* In1 Te1 (space group F-43m): r2SCAN+rVV10, for the best-conducting or the mean polarisation ħω at interband Im ε = 1 (best-conducting or mean polarization) 0.69 eV, lowest plasmon energy for the electric field along the most conductive direction or averaged over directions 1.04 eV
* LiInSb (space group F-43m): r2SCAN, for the best-conducting or the mean polarisation ħω at interband Im ε = 1 (best-conducting or mean polarization) 0.77 eV, lowest plasmon energy for the electric field along the most conductive direction or averaged over directions 13.01 eV
* L12 ZrPt3 (space group Pm-3m): r2SCAN, for the best-conducting or the mean polarisation ħω at interband Im ε = 1 (best-conducting or mean polarization) 0.63 eV
* I1 Zr1 (space group P4/nmm): r2SCAN+rVV10, for the best-conducting or the mean polarisation ħω at interband Im ε = 1 (best-conducting or mean polarization) 0.40 eV, lowest plasmon energy for the electric field along the most conductive direction or averaged over directions 1.31 eV